Calculated properties

We ran r2SCAN meta-GGA on Eu2CN2F2 (space group P-3m1) and found that its volume is 17 Å³/atom.
We ran DFT (PBE) on Au4Cu4Cs (space group P4/mmm) and found that its net moment is 0.0 μB/atom.